DFT results

r2SCAN+rVV10 gives Mo₂CdAs₂ (molybdenum cadmium arsenide) (R3̄) a theoretical density of 7.41 g/cc, a cohesive energy (E_coh) of 3.99 eV per atom and a total density of states (TDOS) at E_F of 0.303 per eV per atom.